trigonal HfTa$_2$Si$_9$C$_{12}$ (No. 157) was studied in GGA-PBEsol (remark: doubtful: it includes the strain energy of another functional's geometry), where its ΔH$_{mix}$ relative to TaSi$_3$C$_4$ (P3m1) and HfSi$_3$C$_4$ (P3m1) equals 0.550 meV per atom.